Computed values

At the PBEsol+DMFT level, FeNi<sub>4</sub> [I4/m] shows a maximum dynamically screened moment of a d shell in the paramagnetic state of 2.387 μ_B and a highest instantaneous on-site magnetic moment of the d electrons of 2.664 μ_B.

At the PBEsol+DMFT level, a two-dimensional structure of VSe<sub>2</sub>H (bilayer, 0° twist, Se atop Se) shows a maximum dynamically screened moment of a d shell in the paramagnetic state of 0.031 μ_B and a highest instantaneous on-site magnetic moment of the d electrons of 1.755 μ_B.

At the PBEsol+DMFT level, LaFeGe [P4/nmm] shows a maximum dynamically screened moment of a d shell in the paramagnetic state of 0.550 μ_B, a highest instantaneous on-site magnetic moment of the d electrons of 1.862 μ_B and a quasiparticle mass enhancement factor m*/m<sub>b</sub> of 1.429.

According to PBEsol+DMFT, IrCo<sub>4</sub> [I4/m] has a maximum dynamically screened moment of a d shell in the paramagnetic state of 0.480 μ_B, a highest instantaneous on-site magnetic moment of the d electrons of 1.558 μ_B and a quasiparticle mass enhancement factor m*/m<sub>b</sub> of 1.776.

According to PBEsol+DMFT, MnCu<sub>4</sub>ZnInGa [P4mm] (superlattice, 2/2 stacking) has a maximum dynamically screened moment of a d shell in the paramagnetic state of 3.410 μ_B and a highest instantaneous on-site magnetic moment of the d electrons of 3.565 μ_B.

At the PBEsol+DMFT level, hcp Ni [P63/mmc] shows a maximum dynamically screened moment of a d shell in the paramagnetic state of 0.325 μ_B, a highest instantaneous on-site magnetic moment of the d electrons of 1.040 μ_B and a quasiparticle mass enhancement factor m*/m<sub>b</sub> of 2.263.

According to PBEsol+DMFT, ZrTiMn<sub>2</sub>Co<sub>2</sub> [P-4m2] (superlattice, 2/2 stacking) has a maximum dynamically screened moment of a d shell in the paramagnetic state of 0.791 μ_B, a highest instantaneous on-site magnetic moment of the d electrons of 2.166 μ_B and a quasiparticle mass enhancement factor m*/m<sub>b</sub> of 1.655.

According to PBEsol+DMFT, Mn<sub>2</sub>Fe<sub>4</sub>SiGe [P4/mmm] (superlattice, 1/1 stacking) has a maximum dynamically screened moment of a d shell in the paramagnetic state of 2.356 μ_B and a highest instantaneous on-site magnetic moment of the d electrons of 2.851 μ_B.